Q: What does DFT (r2SCAN) give for the (110) surface of zinc-blende InSb (F-43m) (13.8 Å film)?
A: The CBM depth below vacuum is 3.88 eV.
When it is measured, the electron affinity is 4.59 eV (single crystal, (110) face, photoelectric threshold minus gap).